Simulation summary

Crystal & System & Method & Remark & Result \\
\hline
clean Ru(0001) surface & reaction RuO4 → RuO3* + O* at a full inhibitor layer of hexafluoroacetylacetone (enol) (bound by Hhfac → C5HO2F6* + ½ H2; 2.5 per nm²), 1.57 nm² supercell, gas pressure 10 Pa & transition-state theory on r2SCAN+rVV10 & not checked against measurements; from a constrained structure, not a true saddle; the rate leaves out the wait in a deeper state, so may be far too fast; the top may be a constrained point on the way into the layer; with estimated vibrations & activation energy of the reaction from the adsorbed state, from the local Arrhenius slope at 250 °C 0.63 eV; log10(ν / s⁻¹) of the reaction out of the adsorbed state at 250 °C 12.1; log10 of the rate constant from the adsorbed state in s⁻¹ at 250 °C 6.0; base-10 logarithm of the reactive sticking coefficient, 250 °C -6.7 \\
amorphous SiO$_{2}$ with 4.1 OH per 100 Å² of surface & reaction CHO2* + H2 → HCOOH + H* at a full inhibitor layer of HCOOH (bound by HCOOH + OH* → CHO2* + H2O; 4.1 per nm²), 1.45 nm² supercell, gas pressure 10 Pa & transition-state theory on HSE06-D3(BJ)//r2SCAN+rVV10 & r2SCAN+rVV10 missed its lab check on layers' densities and losses; one patch of a glass that a learned potential made; the slab has a lower form & activation energy of the reaction from the adsorbed state, from the local Arrhenius slope at 250 °C 1.19 eV; log10 of the rate constant from the adsorbed state in s⁻¹ at 250 °C -2.0; log k$_{b}$ (base 10, backward reaction, s⁻¹) at 250 °C 4.9; activation energy from the local Arrhenius slope for gaseous product desorption at 250 °C 0.39 eV; log10 of the desorption rate constant of the gaseous product in s⁻¹ at 250 °C 11.9; base-10 logarithm of the reactive sticking coefficient, 250 °C -14.5 \\
amorphous TiO$_{2}$ with 4.1 OH per 100 Å² of surface & reaction O-H* + Ru(EtCp)2 → O-Ru(EtCp)* + EtCpH (Ru(EtCp)2 = bis(ethylcyclopentadienyl)ruthenium) at a full inhibitor layer of ethanol (bound by EtOH + OH* → C2H5O* + H2O; 4.1 per nm²), less one molecule per cell,, 1.46 nm² supercell, gas pressure 10 Pa & transition-state theory on rev-vdW-DF2//r2SCAN+rVV10 & not checked against measurements; an unconfirmed saddle; one patch of a glass that a learned potential made; with estimated vibrations & activation energy of the reaction from the adsorbed state, from the local Arrhenius slope at 250 °C 2.18 eV; log10 of the rate constant from the adsorbed state in s⁻¹ at 250 °C -8.3; log k$_{b}$ (base 10, backward reaction, s⁻¹) at 250 °C 5.4; base-10 logarithm of the reactive sticking coefficient, 250 °C -21.5 \\
amorphous Al$_{2}$O$_{3}$ with 7.2 OH per 100 Å² of surface & reaction OH* + benzotriazole → C6H4N3* + H2O, 1.11 nm² supercell, gas pressure 10 Pa & transition-state theory on r2SCAN+rVV10 & this method missed its lab check on sticking probabilities; a higher saddle may lie on the way; includes a surface proton's move; one patch of a glass that a learned potential made; other bonds change too; the slab has a lower form & activation energy of the reaction from the adsorbed state, from the local Arrhenius slope at 250 °C 0.48 eV; log10(ν / s⁻¹) of the reaction out of the adsorbed state at 250 °C 12.3; log10 of the rate constant from the adsorbed state in s⁻¹ at 250 °C 7.7 \\
amorphous Si3N4 with 4.3 NH2 and 4.3 NH per nm², carrying the product of N-H* + Mo(NtBu)2(NMe2)2 → N-Mo(NtBu)2(NMe2)* + HNMe2 & reaction Mo(NtBu)2(NMe2)* + H2 → MoH(NtBu)2* + HNMe2, 2.33 nm² supercell, gas pressure 10 Pa & transition-state theory on ωB97M-V//r2SCAN+rVV10 & not checked against measurements; its edge-sharing tetrahedra may be unusually reactive; one patch of a glass that a learned potential made; the adsorbed and transition states count from slightly different forms of the surface; the reference surface relaxed to a lower form; the slab has a lower form & activation energy of the reaction from the adsorbed state, from the local Arrhenius slope at 250 °C 1.47 eV; log10 of the rate constant from the adsorbed state in s⁻¹ at 250 °C -4.1 \\
clean W(110) surface & reaction MoOF4 → MoF4* + O* at a full inhibitor layer of acetic acid (bound by AcOH → C2H3O2* + ½ H2; 7.4 per nm²), less one molecule per cell,, 1.48 nm² supercell, gas pressure 10 Pa & transition-state theory on r2SCAN+rVV10 & not checked against measurements; the inhibitors move aside, over an unknown barrier; with estimated vibrations & activation energy of the reaction from the adsorbed state, from the local Arrhenius slope at 400 °C 0.09 eV; log10(ν / s⁻¹) of the reaction out of the adsorbed state at 400 °C 13.2; log10 of the rate constant from the adsorbed state in s⁻¹ at 400 °C 12.6; log k$_{b}$ (base 10, backward reaction, s⁻¹) at 400 °C 9.1; log10 of the one-way (forward) rate per site in s⁻¹ at 400 °C, with no reverse reaction 4.2 \\
clean Cu(111) surface & reaction RuO4 → RuO3* + O* at a full inhibitor layer of pivalic acid (bound by tBuCOOH → C5H9O2* + ½ H2; 3.4 per nm²), 1.48 nm² supercell, gas pressure 10 Pa & transition-state theory on optB88-vdW//r2SCAN+rVV10 & not checked against measurements; from a constrained structure, not a true saddle; the inhibitors move aside, over an unknown barrier; with estimated vibrations & activation energy of the reaction from the adsorbed state, from the local Arrhenius slope at 250 °C 0.92 eV; log10 of the rate constant from the adsorbed state in s⁻¹ at 250 °C 4.3; log k$_{b}$ (base 10, backward reaction, s⁻¹) at 250 °C 9.5; log10 of the one-way (forward) rate per site in s⁻¹ at 250 °C, with no reverse reaction 4.0 \\
bare TiN(100) & reaction [C4H10O3P]* + Ru(PhEt)(Et-chd) → [C4H10O3P]Ru(PhEt)* + Et-chd (Ru(PhEt)(Et-chd) = (1-ethyl-1,4-cyclohexadiene)(ethylbenzene)ruthenium) at a full inhibitor layer of butylphosphonic acid (bound by BuPO3H2 → PC4H10O3* + ½ H2; 5.6 per nm²), less one molecule per cell,, 1.78 nm² cell, gas at 10 Pa & transition-state theory on rev-vdW-DF2//r2SCAN+rVV10 & not checked against measurements; from a constrained structure, not a true saddle; its electronic state is in doubt; with estimated vibrations & activation energy of the reaction from the adsorbed state, from the local Arrhenius slope at 250 °C 6.03 eV; log10 of the rate constant from the adsorbed state in s⁻¹ at 250 °C -44.2 \\
clean Pt(111) surface & reaction [C2H4O]H* + HfCl4 → [C2H4O]HfCl3* + HCl at a full inhibitor layer of ethanol (bound by EtOH → C2H5O* + ½ H2; 4.2 per nm²), 1.67 nm² supercell, gas pressure 10 Pa & transition-state theory on optB88-vdW//r2SCAN+rVV10 & not checked against measurements; from a constrained structure, not a true saddle; the reference layer relaxed to a lower form; with estimated vibrations & activation energy of the reaction from the adsorbed state, from the local Arrhenius slope at 250 °C 1.14 eV; log10 of the rate constant from the adsorbed state in s⁻¹ at 250 °C 2.1; base-10 logarithm of the reactive sticking coefficient, 250 °C -1.9 \\
silicon (100) surface, 2×1 dimer reconstruction, with one hydrogen atom on each dimer atom & reaction H2 → H* + H* (opening one of the surface's Si-Si bonds), 1.18 nm² supercell, gas pressure 10 Pa & transition-state theory on HSE06-D3(BJ)//r2SCAN+rVV10 & r2SCAN+rVV10 missed its lab check on barriers & activation energy of the reaction from the adsorbed state, from the local Arrhenius slope at 250 °C 2.45 eV; log10 of the rate constant from the adsorbed state in s⁻¹ at 250 °C -13.0; log k$_{b}$ (base 10, backward reaction, s⁻¹) at 250 °C -11.9; base-10 logarithm of the reactive sticking coefficient, 250 °C -25.5 \\
clean Mo(110) surface & reaction Ti(NMe2)4 → C8H23N4Ti* + H* (by C-H scission; Ti(NMe2)4 = tetrakis(dimethylamido)titanium), 1.12 nm² supercell, gas pressure 10 Pa & transition-state theory on rev-vdW-DF2//r2SCAN+rVV10 & this method missed its lab check on sticking probabilities & activation energy of the reaction from the adsorbed state, from the local Arrhenius slope at 250 °C 0.28 eV; log10 of the rate constant from the adsorbed state in s⁻¹ at 250 °C 10.4; log k$_{b}$ (base 10, backward reaction, s⁻¹) at 250 °C 0.9; base-10 logarithm of the reactive sticking coefficient, 250 °C 0.0 \\
bare Co(0001) & reaction HfCp(NMe2)3 → C11H22HfN3* + H* (by C-H scission; HfCp(NMe2)3 = (cyclopentadienyl)tris(dimethylamido)hafnium), 0.84 nm² cell, gas at 10 Pa & transition-state theory on rev-vdW-DF2//r2SCAN+rVV10 & this method missed its lab check on sticking probabilities; crowded by its periodic images & activation energy of the reaction from the adsorbed state, from the local Arrhenius slope at 250 °C 0.51 eV; log10 of the rate constant from the adsorbed state in s⁻¹ at 250 °C 12.4; log k$_{b}$ (base 10, backward reaction, s⁻¹) at 250 °C 8.5; base-10 logarithm of the reactive sticking coefficient, 250 °C 0.0 \\
amorphous HfO$_{2}$ with 6.7 OH per 100 Å² of surface & reaction MoCl5 → MoCl4* + Cl* at a full inhibitor layer of acetic acid (bound by AcOH + OH* → C2H3O2* + H2O; 6.7 per nm²), 1.19 nm² supercell, gas pressure 10 Pa & transition-state theory on optB88-vdW//r2SCAN+rVV10 & not checked against measurements; from a constrained structure, not a true saddle; one patch of a glass that a learned potential made; with estimated vibrations & activation energy of the reaction from the adsorbed state, from the local Arrhenius slope at 400 °C 5.02 eV; log10 of the rate constant from the adsorbed state in s⁻¹ at 400 °C -24.4; base-10 logarithm of the reactive sticking coefficient, 400 °C -33.6 \\
amorphous Ta$_{2}$O$_{5}$ with 4.7 OH per 100 Å² of surface & reaction O-H* + MoOF4 → O-MoOF3* + HF, 1.27 nm² supercell, gas pressure 10 Pa & transition-state theory on optB88-vdW//r2SCAN+rVV10 & r2SCAN+rVV10 missed its lab check on sticking probabilities; a lower path may exist; a proton moves first, over the path's highest saddle; includes a surface proton's move; one patch of a glass that a learned potential made; the slab has a lower form; with estimated vibrations & activation energy of the reaction from the adsorbed state, from the local Arrhenius slope at 250 °C 0.48 eV; log10 of the rate constant from the adsorbed state in s⁻¹ at 250 °C 7.6 \\
bare C54-TiSi2(001) & reaction Hf(NMe2)4 → C8H23HfN4* + H* (by C-H scission; Hf(NMe2)4 = tetrakis(dimethylamido)hafnium), 1.57 nm² cell, gas at 10 Pa & transition-state theory on r2SCAN+rVV10 & this method missed its lab check on sticking probabilities; the slab has a lower form; with estimated vibrations & activation energy of the reaction from the adsorbed state, from the local Arrhenius slope at 250 °C 0.97 eV; log10(ν / s⁻¹) of the reaction out of the adsorbed state at 250 °C 12.7; log10 of the rate constant from the adsorbed state in s⁻¹ at 250 °C 3.3; log k$_{b}$ (base 10, backward reaction, s⁻¹) at 250 °C 9.7; base-10 logarithm of the reactive sticking coefficient, 250 °C 0.0 \\